Simulation summary

Q: What does DD-RSH-CAM give for Nb_Ge in triclinic Ge4Se3S [P-1, triclinic] (ordered alloy, Wyckoff 2i, site coordination 1 S + 2 Se, d_avg = 2.53 Å) (remark: less sure for a partly filled d or f shell; a charge may not be stable)?
A: The ε(2+/+) − Ev is 0.02 eV and the Ec − ε(2+/+) is 1.39 eV.

Task: estimate the DD-PBE0 on HSE06 geometries result for the Be_Ga–In_Ga center in monoclinic gallia (charge +1, spin 1, on the Ga site with 4 O at a mean 1.84 Å and the Ga site with 6 O at a mean 2.00 Å, about C1 symmetry, nucleus: Ga with 4 O at 1.82 to 1.93 Å, 3.2 Å from the atom with the most spin) (remark: the sign means little, as η is near 1).
Answer: nuclear quadrupole coupling constant (NQCC) of gallium-69 30.5 MHz